DFT results

Formula  Symmetry  Case  Method  Remark  Result
HfTiMoNi  F-43m  (110) surface, 8.8 Å film  r²SCAN  -  mean distance to the nearest neighbour 2.600 Å; distance between the film's outermost nuclei 6.756 Å; shortest distance between two atoms 2.523 Å
monoclinic MgCd2Te3  Cc  -  HSE  -  electron effective mass 0.14 m_e
orthorhombic ordered Mg0.4Zn0.6S0.2Se0.8  Imm2  (010) surface plane, thickness t = 8.1 Å  GGA-PBEsol  -  ionization potential 5.89 eV
RhAlCl6  -  Rh-site Co in a sheet, site fraction 1/4  r²SCAN  -  substitution energy 0.08 eV
orthorhombic Ga5Al2As3Sb4  Imm2  -  DFT-LDA  -  calculated gap between filled and empty levels 0.000 eV
triclinic NiCu7Zn4  P-1  Cu-site Pt (next to 7 Cu, 2 Ni and 3 Zn), site fraction 1/14  r2SCAN+rVV10  doubtful: it includes the strain energy of another functional's geometry  substitution energy -0.65 eV
Ba3Pd4Zn4  I-43m  (001) surface, 7.9 Å film  DFT-LDA  -  work function 3.96 eV
rhombohedral Au2Sn3  R-3c  Au-site Pt, site fraction 1/12  HSEsol  -  density of states within about 0.4 eV of the Fermi level 0.354 states/eV per atom
SrCo4Ge6  -  (001) film, about 8 Å thick (on the ordered crystal's own axes), with Si for the outermost Ge  GGA-PBEsol  -  ionization potential 4.29 eV
trigonal PdNiCuIn2  P3m1  -  GGA-PBEsol  -  formation energy -0.21 eV/atom
tetragonal K2TeBr4  I4/mmm  -  HSE  -  density 3.307 g/cm³; mean distance to the nearest neighbour 2.964 Å; lattice constant a 7.786 Å; lattice constant c 8.703 Å; mean distance from Br to its nearest neighbour 2.746 Å
monoclinic TeS  C2  -  r2SCAN+D3(BJ)-ATM+SOC  -  volume 29.5 Å³/atom
tetragonal Fe4Al3B2  P4/mmm  Al-site Sn (next to 2 Al, 4 B and 8 Fe), site fraction 1/12  HSE  doubtful: it includes the strain energy of another functional's geometry  substitution energy 3.85 eV
CsF2  I4/mmm  neutral F vacancy (5-fold site), 30-atom cell  DFT-LDA  -  net spin moment of the cell 1 μB; largest spin moment on one atom 0.529 μB
tetragonal ScRh4  I4/m  -  PET-MAD-S 1.6 (machine-learned potential)  -  lowest optical phonon at the zone centre (negative if imaginary) 142.9 cm⁻¹
orthorhombic Nb2VW9  Immm  -  r²SCAN  -  elastic Debye temperature 365.5 K
tetragonal NiAu3  P4/mmm  neutral Au vacancy (12-fold site), cell size N_atoms = 32  GGA-PBEsol  doubtful: the average over energy may be far from the value at the Fermi level itself, and can even change the other way  density of states within about 0.4 eV of the Fermi level 1.044 states/eV per atom
tetragonal TiIr2Ga  I4/mmm  (100) surface plane, thickness t = 8.1 Å  r²SCAN  -  mean distance to the nearest neighbour 2.589 Å; distance between the film's outermost nuclei 6.830 Å; shortest distance between two atoms 2.509 Å
orthorhombic SrPtZn  Pnma  (010) surface plane, thickness t = 8.9 Å  HSE  doubtful: it includes the strain energy of another functional's geometry  surface energy 0.85 J/m2
hexagonal Zr2Ga  P6_3/mmc  (10-10) surface plane, thickness t = 12.5 Å  r2SCAN+D3(BJ)  -  work function 3.70 eV
trigonal Mg2SiO4  P-3m1  Si-site In, site fraction 1/6  GGA-PBEsol  -  net spin moment of the cell 0.995 μB; largest spin moment on one atom 0.159 μB
tetragonal Li2BaNb2O7  I4/mmm  neutral Nb interstitial, cell size N_atoms = 24  DD-RSH-CAM  doubtful  net spin moment of the cell 0.000 μB; largest spin moment on one atom 0.001 μB
triclinic Ga6Al15Si2P19  P1  long dopant–dopant distance  HSE  doubtful: it includes the strain energy of another functional's geometry  interaction energy of the pair (negative for attraction) -0.221 eV
Mg2SeI2  -  Se-site P in a sheet, site fraction 1/9  GGA-PBEsol  -  work function 6.02 eV